Calculated properties

## InGaZnO4 with an amorphous structure, Ga atom (bonded to 4 O; 3.44 Å from the defect) at an O vacancy (charge +2; the missing O was bonded to 1 In, 1 Ga and 2 Zn; nearest metals Zn at 1.9 Å, Ga at 2.4 Å, Zn at 2.5 Å, In at 2.6 Å and Ga at 3.4 Å)
r2SCAN results
remark: such values missed their lab check; a learned potential made the glass; includes a lasting rearrangement of the glass
quadrupole coupling C_Q of ⁷¹Ga: 11.8 MHz
field-gradient asymmetry η: 0.83

## reaction CH2C(CH2)NCHC* → CH2C(CH2)N* + CHC* on Ni-terminated δ-Ni2Si(100) (axes b < a < c)
harmonic transition-state theory on r2SCAN+rVV10//rev-vdW-DF2 results
remark: the same calculation in rev-vdW-DF2 missed its lab check on barriers; the surface itself rearranges
log10 of the forward rate constant in s⁻¹ (200 °C): -0.5
log10 of the forward rate constant in s⁻¹ (300 °C): 2.0
log10 of the forward rate constant in s⁻¹ (400 °C): 3.7